DFT results

FSG dielectric (SiOF) with [F] = 7 at.% (Si36F8O68), reaction Si-F + HF → Si-F + HF of one molecule with one Si-F bond, at one 1.58 Å bond picked for a low transition state, with the attacked Si bonded to F at 1.58, O at 1.60, O at 1.61 and O at 1.61 Å, and the leaving F to Si at 1.58 Å, the 2nd of 2 such, at the transition state
functional: r²SCAN+rVV10
remark: the glass is a bond-switching model
Bader atomic charge Q of the attacked silicon centre: 3.27 e
atoms-in-molecules (AIM) net charge of the leaving fluorine: -0.80 e
q_Bader(F of the molecule): -0.80 e
net Bader charge on the transferring H: 0.73 e

F on O's site in amorphous InGaZnO4 of low density (5.53 g/cm³), charge -1, as a fluoride ion, with two electrons trapped near it, with F bonded to Ga at 1.88 Å, Zn at 2.06 Å, In at 2.42 Å
functional: DFT (r2SCAN)
remark: a learned potential made the glass; in a larger cell the conduction band may take its electrons
highest harmonic vibrational frequency of the defect atoms (host fixed): 436 cm-1
AIM charge q(F) of that atom: -0.81 e

amorphous phase of In-Ga-Zn-O with 5:1:6 cation stoichiometry, O atom (bonded to 1 In and 3 Zn; 3.48 Å from the defect) at an O vacancy (charge +2; the missing O was bonded to 1 In and 3 Zn; nearest metals Zn at 1.8 Å, Zn at 2.4 Å, Zn at 2.5 Å, Zn at 2.9 Å and In at 3.2 Å)
functional: HSE06 on r²SCAN geometries
remark: such values missed their lab check; a learned potential made the glass
¹⁷O quadrupole coupling C_Q (eQV_zz/h): -3.41 MHz

reaction Ru(chd)(CO)3* + O* → Ru(cyclo[CH2CHCHCHCHCH])(CO)3* + OH* on Ru(10-15), chd: 1,3-cyclohexadiene
functional: rev-vdW-DF2
remark: the barrier may be far too high, as the path may not begin at the reactant's lowest pose
d_TS(C-H), breaking bond: 1.39 Å
TS H···O distance (bond formation): 1.22 Å
ν_imag of the transition state (magnitude, slab frozen): 1523 cm-1
net charge on the adsorbate at the saddle point (Bader partitioning): -2.18 e
ZPE correction to E_a,fwd: -0.19 eV

zinc-blende GaSb (F-43m), Ru on Ga's site
functional: r²SCAN+rVV10
nearest-neighbour distance d_NN of Ru (neighbour: Sb), charge +1: 2.56 Å
Ru off-site displacement, q = +1: 0.12 Å
nearest-neighbour distance d_NN of Ru (neighbour: Sb), charge 0: 2.55 Å
Ru off-site displacement, q = 0: 0.03 Å
nearest-neighbour distance d_NN of Ru (neighbour: Sb), charge -1: 2.52 Å
Ru off-site displacement, q = -1: 0.25 Å

4H-SiC, nearest-neighbor v_Si–P_C pair, on the hexagonal site of C and the quasi-cubic site of Si, magnetic moment 1 μB at charge -2 and 0 μB at charge -3, metastable configuration at charge -3
functional: DD-r²SCAN
remark: the same atoms are lower as another defect
offset ΔQ of the potential energy curve minima for charge states -2 and -3: 1.08 amu^½ Å
maximum ionic displacement between the -2 and -3 charge states: 0.13 Å

the aqueous cleavage of the Si-O bond of Si(CH3)3-OSi(CH3)3 by water, 3 further explicit waters, in pure water, direct path with no adduct
functional: r²SCAN-D4/SMD//B3LYP-D4
remark: this method missed its lab check; the change with temperature is unreliable
log10 of the pseudo-first-order Eyring rate constant per bond in s⁻¹ at 80 °C in pure water: -10.9
log10 of the pseudo-first-order Eyring rate constant per bond in s⁻¹ at 160 °C in pure water: -8.4

bare RuAl (110) substrate, C atom (in C11H22HfN3; bonded to H and 2 C, and to Al and Ru of the surface) of reacted HfCp(NMe2)3 (split into C11H22HfN3 (on Al and Ru) and H (on Ru)), at a coverage of 1.00/nm²
functional: RPBE ΔSCF on r²SCAN+rVV10 geometries
remark: its lab check passed, but had no case like this; other products may be lower
E_B(C 1s) (E_F = 0, calibrated to one experimental line): 284.42 eV